Relaxed structures from a DFT study of Ge on Si's site next to O on C's site in SiC (P63mc); 4H polytype, on the C site with 4 Si at 1.88 to 1.90 Å and the Si site with 4 C at 1.89 to 1.90 Å

They can include metastable forms, forms that only their symmetry keeps from distorting, and reference structures, such as a clean host or a free molecule. Many lattices were held, and may come from another functional. Learned potentials proposed many of the starting structures, and made any amorphous part.

A supercell with the defect (79 C, 1 Ge, 1 O and 79 Si atoms, charge +2), relaxed in r2SCAN:
160
Lattice="-6.1558 10.6622 0 7.6948 -2.6655 -10.0772 -12.3116 -5.3311 0" pbc="T T T"
Si -0.009 -5.325 -10.068
Si -1.541 -2.667 -10.075
Si 1.543 -2.656 -10.072
Si 4.616 -2.658 -10.073
Si -6.164 -0.003 -10.074
Si -3.077 -0.012 -10.067
Si 0.011 -0.004 -10.072
Si -10.768 2.665 -10.076
Si -7.7 2.658 -10.074
Si 1.546 2.659 -10.072
Si 0.012 5.336 -10.066
Si 3.078 5.33 -10.075
Si -4.694 2.62 -10.027
Si -1.46 2.62 -10.026
Si -3.077 5.42 -10.027
C -6.157 -5.333 -8.189
C -3.077 -5.331 -8.188
C -7.696 -2.664 -8.19
C -4.617 -2.665 -8.188
C -1.539 -2.665 -8.188
C 1.538 -2.668 -8.189
C 4.617 -2.67 -8.19
C -9.232 0.001 -8.189
C -6.154 0.003 -8.19
C -3.077 0 -8.188
C -0.003 0.001 -8.189
C 3.076 0 -8.19
C -10.771 2.665 -8.189
C -7.692 2.666 -8.19
C -4.607 2.672 -8.188
C -1.549 2.671 -8.188
C 1.537 2.667 -8.189
C -6.155 5.332 -8.188
C -3.077 5.32 -8.188
C 0.002 5.332 -8.187
Si -4.618 -6.221 -7.564
Si -6.159 -3.554 -7.565
Si -3.078 -3.554 -7.563
Si -0.003 -3.551 -7.554
Si -7.697 -0.889 -7.558
Si -4.619 -0.889 -7.561
Si -1.538 -0.892 -7.554
Si 1.539 -0.887 -7.556
Si 4.613 -0.888 -7.565
Si -9.235 1.776 -7.557
Si -6.167 1.771 -7.55
Si 3.079 1.777 -7.558
Si -7.696 4.442 -7.561
Si 1.544 4.444 -7.554
Si -3.079 7.12 -7.55
Si 0.004 7.111 -7.555
Si -3.078 1.765 -7.545
Si 0.011 1.771 -7.549
Si -4.627 4.449 -7.545
Si -1.527 4.449 -7.544
C -7.705 -6.226 -5.668
C -9.236 -3.554 -5.664
C -6.158 -3.554 -5.664
C -3.078 -3.553 -5.663
C -10.773 -0.888 -5.663
C -7.694 -0.887 -5.663
C -4.617 -0.878 -5.667
C -1.54 -0.888 -5.662
C 1.535 -0.889 -5.664
C -12.312 1.777 -5.663
C -9.232 1.778 -5.663
C -6.153 1.779 -5.663
C -3.078 1.779 -5.662
C -0.003 1.779 -5.663
C -10.773 4.442 -5.663
C -7.686 4.439 -5.666
C -4.615 4.442 -5.662
C -1.539 4.443 -5.662
C -6.157 7.108 -5.662
C -3.08 7.104 -5.663
Si -6.171 -5.34 -5.081
Si -4.618 -2.65 -5.079
Si -9.221 5.324 -5.079
Si -7.7 -2.663 -5.045
Si -1.535 -2.663 -5.043
Si -12.308 0 -5.037
Si -9.234 0 -5.04
Si -6.159 0.003 -5.041
Si -3.074 0.003 -5.039
Si -0.001 0 -5.039
Si 3.071 0.001 -5.042
Si -10.772 2.661 -5.044
Si -7.694 2.662 -5.04
Si -4.615 2.666 -5.035
Si -1.538 2.667 -5.034
Si 1.539 2.668 -5.039
Si -6.151 5.333 -5.039
Si -3.076 5.33 -5.034
Si -4.618 7.998 -5.039
Si -1.54 7.991 -5.041
C -9.243 -5.333 -3.15
C -10.774 -2.666 -3.151
C -7.695 -2.666 -3.15
C -4.616 -2.593 -3.162
C -9.234 -0.001 -3.15
C -0.002 0 -3.151
C -12.376 5.293 -3.162
C -9.17 5.295 -3.162
C -4.617 7.995 -3.151
C -12.311 -0.001 -3.15
C -6.158 0.006 -3.149
C -3.074 0.007 -3.149
C -13.856 2.657 -3.15
C -10.772 2.664 -3.149
C -7.69 2.66 -3.149
C -4.615 2.665 -3.149
C -1.538 2.667 -3.149
C -6.146 5.33 -3.149
C -3.076 5.328 -3.149
C -7.693 7.996 -3.149
Ge -10.773 6.218 -2.719
Si -10.778 -4.442 -2.521
Si -7.723 -4.437 -2.528
Si -12.311 -1.778 -2.519
Si -9.24 -1.776 -2.521
Si -6.175 -1.758 -2.527
Si -3.057 -1.757 -2.527
Si -13.851 0.881 -2.52
Si -10.773 0.881 -2.52
Si -7.696 0.886 -2.522
Si -4.615 0.892 -2.52
Si -1.534 0.893 -2.52
Si -12.319 3.525 -2.527
Si -9.225 3.526 -2.526
Si -15.392 3.551 -2.521
Si -6.151 3.552 -2.52
Si -3.075 3.553 -2.518
Si -7.665 6.226 -2.526
Si -4.609 6.219 -2.52
Si -6.149 8.888 -2.52
C -10.764 -4.442 -0.626
C -12.311 -1.78 -0.624
C -9.23 -1.778 -0.625
C -6.148 -1.802 -0.629
C -13.847 0.894 -0.625
C -10.772 0.889 -0.624
C -7.696 0.886 -0.626
C -4.616 0.886 -0.625
C -1.538 0.88 -0.625
C -15.386 3.555 -0.626
C -12.291 3.574 -0.628
C -9.25 3.572 -0.628
C -6.158 3.554 -0.625
C -3.076 3.555 -0.624
C -13.822 6.226 -0.628
C -7.72 6.225 -0.628
C -4.623 6.221 -0.625
C -9.24 8.857 -0.629
C -6.155 8.884 -0.625
O -10.773 6.219 -0.48
Si -10.774 -2.666 0
Si -12.313 -0.004 0
Si -4.614 2.668 0.001
Si -1.54 2.664 -0.001
Si -3.079 5.331 0.001
